Mg2PbZn3Te6 (P3m1, no. 156), on the lattice of Mg2HgZn3Te6 by HSE06@PBE -> computed smallest direct gap 1.669 eV
NaSH (R3m) by PBE0@PBE -> computed smallest direct gap 5.174 eV
Ga2AlAs3 (P3m1, no. 156), on the lattice of In2AlAs3 by HSE06+D3(BJ) -> computed smallest direct gap 0.279 eV
thallium bismuth sulfide (R-3m, no. 166), at 4 GPa by mBJ -> computed smallest direct gap 0.770 eV [expt.: TlBiS2 (R-3m) at ambient pressure: band gap = 0.4 eV]
In2GaPAs2 (Cm, no. 8), +2% biaxial strain in the (001) plane by DFT-PBE (remark: doubtful: the gap is so narrow that the bands may be crossed or inverted) -> computed smallest direct gap 0.094 eV
kyanite (Al2SiO5) (P-1, no. 2) by DFT-HSE06 -> computed smallest direct gap 7.869 eV [expt.: band gap = 9.4 eV (kyanite, 300 K, normal-incidence specular reflectance)]
WMoSSe3 (P3m1), -0.8% uniaxial strain along [11-20] by PBE+D3(BJ) -> computed smallest direct gap 1.314 eV
Hf2ZrO6 (P-3m1, no. 164), at 5 GPa by DFT-PBE -> computed smallest direct gap 3.798 eV